Simulation summary

Re (0001)–FeSi-structured CoSi (001) interface by r2SCAN+rVV10 -> interfacial cleavage energy 4.19 J m⁻², interfacial work of adhesion (bounded above by 2γ of the metal) 4.19 J m⁻², wetting angle 72 °, interfacial distance 1.99 Å
Pnnm NiSb₂ (110)/C2/c Bi₂Se₃O₁₀ (100) interface by r2SCAN+rVV10 (remark: this method failed a lab check: work of separation) -> work of separation (WoS) 1.07 J m⁻²
F-43m AlAs (110)/Pnma CaSnO₃ (001) interface by r2SCAN+rVV10 -> work of separation (WoS) 2.00 J m⁻², minimum atom–atom distance between film and substrate 1.85 Å, interface dipole 1.10 eV
F-43m CdTe (110)/I4/m Ba₂CaWO₆ (112) interface by r2SCAN+rVV10 -> work of separation (WoS) 0.70 J m⁻², minimum atom–atom distance between film and substrate 2.17 Å, interface dipole 0.94 eV
Pnma Ca₂SiO₄ (100)/R-3m KTbS₂ (10-14) interface by r2SCAN+rVV10 -> work of separation (WoS) 0.69 J m⁻², minimum atom–atom distance between film and substrate 2.37 Å, interface dipole -1.30 eV
Mo(110) on MoC(10−10) (tungsten carbide structure) by r2SCAN+rVV10 -> interfacial cleavage energy 5.96 J m⁻², interfacial work of adhesion (bounded above by 2γ of the metal) 5.96 J m⁻², wetting angle 40 °, interfacial distance 1.56 Å
Pm-3m FeCo (110)/P6₃/mmc YSF (0001) interface by r2SCAN+rVV10 (remark: this method failed a lab check: work of separation) -> work of separation (WoS) 0.69 J m⁻²
Fd-3m Ge(100) on I-42d ZnSiAs2(100), fit 3 by r2SCAN+rVV10 -> interfacial separation energy per unit area 1.53 J m⁻², d_min across the interface 2.36 Å, interface dipole 0.11 eV
Fm-3m Cu (110)/R3c BaB₂O₄ (11-20) interface by r2SCAN+rVV10 (remark: this method failed a lab check: work of separation) -> work of separation (WoS) 0.79 J m⁻²
Pm-3m YZn (100)/P6₃/mmc Mg (0001) interface by r2SCAN+rVV10 -> work of separation (WoS) 1.89 J m⁻², minimum atom–atom distance between film and substrate 2.55 Å, CPD 0.50 eV
Pnma YScO₃ (110)/Pmc2₁ AlInN₂ (010) [wurtzite (10-10)] interface by r2SCAN+rVV10 -> work of separation (WoS) 1.63 J m⁻², minimum atom–atom distance between film and substrate 2.09 Å, interface dipole -0.27 eV
W (110)–molybdenum disilicide-structured MoSi₂ (001) interface by r2SCAN+rVV10 -> interfacial cleavage energy 5.08 J m⁻², interfacial work of adhesion (bounded above by 2γ of the metal) 5.08 J m⁻², wetting angle 73 °, interfacial distance 2.01 Å
P63/mmc Zr(10-10) on P-3m1 MgAl2C2(10-11) by r2SCAN+rVV10 (remark: this method failed a lab check: work of separation) -> work of separation (WoS) 2.69 J m⁻²
F-43m BeTe (110)/I-42d CuInS₂ (110) interface by r2SCAN+rVV10 -> interfacial separation energy per unit area 1.33 J m⁻², d_min across the interface 2.07 Å, interface dipole -0.01 eV
Ti(0001) on Ti-ended Ti5Si3(0001) (Mn5Si3 structure) by r2SCAN+rVV10 -> interfacial cleavage energy 4.01 J m⁻², interfacial work of adhesion (bounded above by 2γ of the metal) 4.01 J m⁻², interfacial distance 1.56 Å
Pm-3m SrTl (111)/Pmmn Cu₃Al (001) interface by r2SCAN+rVV10 -> work of separation (WoS) 1.88 J m⁻², minimum atom–atom distance between film and substrate 2.64 Å, CPD -1.34 eV